DFT results

With r²SCAN, we obtain for Sc4SbS3 (P63/mmc) an imaginary part of the interband dielectric function at 0.5 eV of 70, an imaginary part of the interband dielectric function at 0.75 eV of 49, an imaginary part of the interband dielectric function at 1 eV of 32, an imaginary part of the interband dielectric function at 1.25 eV of 19, an imaginary part of the interband dielectric function at 1.5 eV of 9.7 and an imaginary part of the interband dielectric function at 2 eV of 6.0.
With r²SCAN, we obtain for In2La4O (I4/mmm) an imaginary part of the interband dielectric function at 0.5 eV of 46, an imaginary part of the interband dielectric function at 0.75 eV of 46, an imaginary part of the interband dielectric function at 1 eV of 26, an imaginary part of the interband dielectric function at 1.25 eV of 23, an imaginary part of the interband dielectric function at 1.5 eV of 19 and an imaginary part of the interband dielectric function at 2 eV of 15.
With r²SCAN, we obtain for InPd4Y2Si3 (P-4m2) an imaginary part of the interband dielectric function at 3 eV of 7.3 and an imaginary part of the interband dielectric function at 5 eV of 7.4.
With r²SCAN, we obtain for CoY3C4 (P-1) an imaginary part of the interband dielectric function at 0.5 eV of 38, an imaginary part of the interband dielectric function at 0.75 eV of 34, an imaginary part of the interband dielectric function at 1 eV of 26, an imaginary part of the interband dielectric function at 1.25 eV of 24, an imaginary part of the interband dielectric function at 1.5 eV of 23 and an imaginary part of the interband dielectric function at 2 eV of 12.